Computed values

Task: estimate the r2SCAN result for Ti-doped GaAs (F-43m, 6.9×10²⁰ cm⁻³, 3.12% of Ga sites substituted) (periodic array of neutral dopants, at the undoped r2SCAN lattice, site symmetry -42m, no spin-orbit coupling) (remark: not checked against measurements; another form is close in energy, and other methods may prefer it).
Answer: Ti d-band center (majority spin, in the conduction band) relative to the valence band maximum 1.76 eV, majority-spin conduction-band Ti d level, bottom relative to E_VBM 1.35 eV, top of the Ti d level in the majority-spin channel of the conduction band above the valence band maximum 2.29 eV, percent occupancy of the majority-spin Ti d resonant level in the conduction band 0.0 % and fraction on Ti of the Ti d level in the majority-spin conduction band 53 %